- Ba8Zn3HgAs2P6 (space group P1): hybrid DFT (HSE06) (remark: doubtful: it includes the strain energy of another functional's geometry) energy relative to the composition-weighted average of Ba4Hg2AsP3 and Ba4Zn2AsP3 in their P1 forms 2.979 meV atom⁻¹
- triclinic As2Ba8Hg3P6Zn (space group P1, no. 1): hybrid DFT (HSE06) (remark: doubtful: it includes the strain energy of another functional's geometry) energy relative to the composition-weighted average of Ba4Hg2AsP3 and Ba4Zn2AsP3 in their P1 forms 3.011 meV atom⁻¹